First-principles data

r²SCAN+rVV10 gives Pd1 Sb2 Y2 in P6<sub>3</sub>mc, hexagonal (remark: only rough, in a semimetal) a ratio of the second-largest to the largest principal plasma energy of 1. r²SCAN, quasi-harmonic to first order predicts that B3 magnesium telluride has an average linear CTE at 300 K (r2SCAN) of 6.0 ppm/K, a r²SCAN mean coefficient of linear thermal expansion (CLTE) between 300 and 1000 K of 6.6 ppm/K, a r2SCAN Grüneisen parameter γ at 300 K of 0.58 and a constant-volume thermal pressure coefficient at 300 K from the r2SCAN functional of 0.67 MPa/K. G0W0@r²SCAN gives As1 Hg1 I6 Rb2 in Fm-3m, cubic a reduction in band dispersion at E<sub>F</sub> by G₀W₀ corrections to r²SCAN of -5 %, a width of the occupied bands in r²SCAN-based single-shot GW of 6.10 eV and a Fermi-level renormalisation factor Z from single-shot GW on r²SCAN of 0.697. r²SCAN predicts that a Ca5 Cu1 Pb3(10-11) slab in P6<sub>3</sub>/mcm, hexagonal has a surface energy per unit area of 0.66 J/m2. HSE06, on the structure from B3LYP, of the electrons alone, at long wavelengths gives O6 Pb1 Ti2 in P-31m, trigonal a HSE06 refractive index of 2.438 and a Δn (HSE06) of 0.138. r²SCAN+D4 predicts that As1 Sb3 Te6 in Cm, monoclinic has a calculated E<sub>P</sub> at the smallest direct gap of 1.34 eV. phonons alone in r²SCAN, at 300 K predicts that Ca1 O1 Zr3 in Cmcm, orthorhombic has an electron λ<sub>mfp</sub> (300 K, r2SCAN, any SOC correction applied) of 5.7 nm and a resistivity due to electron-phonon scattering at 300 K of 42.88 micro-ohm cm. r²SCAN gives Gd2In5 in Cmmm a net magnetization of 0.00 μ_B/atom. PBEsol gives La2 O5 Sr2 in Cmcm, orthorhombic a theoretical density of 5.76 g cm⁻³ and a ΔE vs. competing phases of 57 meV atom⁻¹. optB88-vdW gives H3 Nb4 S6 Se2 in P6<sub>3</sub>/mmc, hexagonal a volume per atom of 16.6 Å³ per atom. HSE06 predicts that F1 Mn1 P1 Sr1 in P4/nmm, tetragonal (wavelength: 179) has an index of refraction at λ = 179 nm (HSE06) of 1.87 and a Δn at 179 nm (HSE06 bands) of 0.166. r²SCAN+U predicts that Co1 O5 Ru1 Sr1 in P2<sub>1</sub>/c, monoclinic has a calculated lowest direct bandgap of 0.94 eV and a calculated band gap with SOC of 0.89 eV.